First-principles data

Formula, Case, Functional, Remark, out-of-plane IR intensity per cell [km/mol]
amorphous SiO2 with 4.1 OH per nm², "band of the O-H stretch of hydrogen-bonded OH bonded to Si (the lower in wavenumber of 2 such; one mode per cell) at the reacting site after the step (O)2Hf(NEtMe)2* + H2O → (O)2Hf(NEtMe)(OH)* + HNEtMe (earlier: Hf(NEtMe)4 binds at O-H and loses NEtMe as HNEtMe, then the grafted group loses NEtMe as HNEtMe to another O-H), 1.5 nm² cell", PBEsol, "not checked against measurements; one small patch, and a learned potential made the glass; the product may have lower forms", 0.1